First-principles data

rev-vdW-DF2 gives MnPdSeS3 in No. 8 (+1.6% uniaxial strain along [010], other dimensions held) a largest single-site spin moment (m_max) of 2.677 Bohr magnetons, a strain energy Es of 1.842 meV atom⁻¹ and a uniaxial stress (tension positive) of 2.192 GPa. revTPSS predicts that KH3Cu2S2O10 in No. 12 has a largest single-site spin moment (m_max) of 0.673 Bohr magnetons. Experimentally, FeGaO3 (Pc2_1n, Pna21) has an ordered moment of 3.9 μB (for Fe, Fe1 site). HSE06 predicts that FeGaO3 in No. 194 (spins parallel) has a largest single-site spin moment (m_max) of 4.257 Bohr magnetons. LDA gives Ag2MnSiS4 in No. 121 (spins up-up-down) a largest single-site spin moment (m_max) of 4.269 Bohr magnetons and an E − E(FM start) of -21.45 meV per Mn atom. HSE06 predicts that GaVSe4 in No. 1 has a largest single-site spin moment (m_max) of 1.800 Bohr magnetons. TASK gives K2H4FeS2O10 in No. 2 a largest single-site spin moment (m_max) of 3.746 Bohr magnetons. rVV10 gives MnC18N5H16O4 in P-1 a largest single-site spin moment (m_max) of 3.193 Bohr magnetons. N12-SX predicts that BaYFeNiO5 in No. 99 (remark: doubtful) has a largest single-site spin moment (m_max) of 3.975 Bohr magnetons. HSE06 predicts that LiOsF6 in R-3 has a largest single-site spin moment (m_max) of 2.351 Bohr magnetons. rVV10+SOC gives O in No. 92 (at 6 GPa) a largest single-site spin moment (m_max) of 0.795 Bohr magnetons and a magnitude of the largest atomic orbital magnetic moment of 0.001 Bohr magnetons. r2SCAN predicts that CoAu2AgIn2 in No. 160 has a largest single-site spin moment (m_max) of 2.221 Bohr magnetons. r2SCAN gives Mg2MnCl6 in No. 12 (spins ferromagnetic) a largest single-site spin moment (m_max) of 4.523 Bohr magnetons.